Calculated properties

| compound | symmetry | method | result |
|---|---|---|---|
| rhombohedral Mg3Ir2In2 | R-3m, rhombohedral | r²SCAN | partial DOS of Ir 5d states at EF per eV and Ir atom 0.54; partial DOS of In 5s states at EF per eV and In atom 0.064; partial DOS of In 5p states at EF per eV and In atom 0.56 |
| CaZr2Rh3 | P4/mmm | r²SCAN | partial DOS of Ca 3d states at EF per eV and Ca atom 0.27; partial DOS of Zr 4d states at EF per eV and Zr atom 0.51; partial DOS of Rh 4d states at EF per eV and Rh atom 0.40 |
| tau-phase Tm2Ni21B6 | - | r²SCAN | partial DOS of Tm 5d states at EF per eV and Tm atom 0.20; partial DOS of Ni 3d states at EF per eV and Ni atom 0.57; partial DOS of B 2p states at EF per eV and B atom 0.19 |
| trigonal La3As2Te | P-3m1, trigonal | r²SCAN+rVV10 | partial DOS of La 5d states at EF per eV and La atom 0.43; partial DOS of La 4f states at EF per eV and La atom 0.059; partial DOS of As 4s states at EF per eV and As atom 0.001; partial DOS of As 4p states at EF per eV and As atom 0.044; partial DOS of Te 5s states at EF per eV and Te atom 0.001; partial DOS of Te 5p states at EF per eV and Te atom 0.046 |
| Sr2Ca3Si4 | P21/c | r²SCAN | partial DOS of Sr 4d states at EF per eV and Sr atom 0.59; partial DOS of Ca 3d states at EF per eV and Ca atom 0.47; partial DOS of Si 3p states at EF per eV and Si atom 0.95 |
| monoclinic YIrAl11 | C2/m, monoclinic | r²SCAN | partial DOS of Y 4d states at EF per eV and Y atom 0.65; partial DOS of Ir 5d states at EF per eV and Ir atom 0.35; partial DOS of Al 3p states at EF per eV and Al atom 0.23 |
| Ti3CoIr2 | P4/mmm | r²SCAN | partial DOS of Ti 3d states at EF per eV and Ti atom 0.90; partial DOS of Co 3d states at EF per eV and Co atom 0.23; partial DOS of Ir 5d states at EF per eV and Ir atom 0.36 |
| trigonal Sr3Au6Ge2Si | P-3m1, trigonal | r²SCAN | partial DOS of Sr 4d states at EF per eV and Sr atom 0.41; partial DOS of Au 5d states at EF per eV and Au atom 0.077; partial DOS of Ge 4s states at EF per eV and Ge atom 0.023; partial DOS of Ge 4p states at EF per eV and Ge atom 0.48; partial DOS of Si 3p states at EF per eV and Si atom 0.41 |